DFT results

DFT-r2SCAN predicts that orthorhombic BaGaLuN<sub>3</sub>Ta (Cmcm, No. 63) has a B<sub>0</sub> of 97 GPa.
DFT-r2SCAN predicts that orthorhombic YbNiGe (ytterbium nickel germanide) (Pnma, No. 62) has a B<sub>0</sub> of 100 GPa.
DFT-r2SCAN predicts that Ti3NbC2N2 (R-3m) has a B<sub>0</sub> of 289 GPa.
r²SCAN+U gives triclinic Y<sub>5</sub>W<sub>6</sub>O<sub>26</sub> (yttrium tungsten oxide) (P-1, No. 2) a B<sub>0</sub> of 75 GPa.